| formula | system | functional | remark | result |
|---|---|---|---|---|
| gaseous SnH3(OiPr) | name: trihydrido(isopropoxo)tin | G0W0@ωB97X-D3(BJ)//ωB97X-D3(BJ) | - | binding energy of occupied level 1 counted down from the HOMO, degenerate levels counted once 9.9 eV |
| gaseous Pd(allyl) | name: (allyl)palladium | G0W0@ωB97X-D3(BJ)//ωB97X-D3(BJ) | not checked against measurements | binding energy of occupied level 1 counted down from the HOMO, degenerate levels counted once 6.3 eV; binding energy of occupied level 2 counted down from the HOMO, degenerate levels counted once 8.2 eV; binding energy of occupied level 3 counted down from the HOMO, degenerate levels counted once 8.5 eV; binding energy of occupied level 4 counted down from the HOMO, degenerate levels counted once 8.7 eV; binding energy of occupied level 5 counted down from the HOMO, degenerate levels counted once 8.9 eV; binding energy of occupied level 6 counted down from the HOMO, degenerate levels counted once 9.0 eV |
| gaseous SiF(NCO) | name: fluoro(isocyanato)silicon | G0W0@ωB97X-D3(BJ)//ωB97X-D3(BJ) | - | binding energy of occupied level 1 counted down from the HOMO, degenerate levels counted once 10.4 eV; binding energy of occupied level 2 counted down from the HOMO, degenerate levels counted once 12.1 eV; binding energy of occupied level 3 counted down from the HOMO, degenerate levels counted once 12.6 eV; binding energy of occupied level 4 counted down from the HOMO, degenerate levels counted once 15.9 eV; binding energy of occupied level 5 counted down from the HOMO, degenerate levels counted once 16.6 eV; binding energy of occupied level 6 counted down from the HOMO, degenerate levels counted once 16.6 eV |
| gaseous GaI2 | name: gallium diiodide | G0W0@ωB97X-D3(BJ)//ωB97X-D3(BJ) | not checked against measurements | binding energy of occupied level 1 counted down from the HOMO, degenerate levels counted once 8.3 eV; binding energy of occupied level 2 counted down from the HOMO, degenerate levels counted once 9.8 eV; binding energy of occupied level 3 counted down from the HOMO, degenerate levels counted once 10.0 eV; binding energy of occupied level 4 counted down from the HOMO, degenerate levels counted once 10.4 eV; binding energy of occupied level 5 counted down from the HOMO, degenerate levels counted once 10.6 eV; binding energy of occupied level 6 counted down from the HOMO, degenerate levels counted once 10.9 eV |